[PBEsol] CaMgAuAl (Cmc21, No. 36) (remark: without LO-TO splitting): highest phonon wavenumber at q = 0 (without LO–TO splitting) = 284 cm⁻¹
[PBEsol] BaSr5SPo3Te2 (Cm, No. 8) (remark: without LO-TO splitting): highest phonon wavenumber at q = 0 (without LO–TO splitting) = 165 cm⁻¹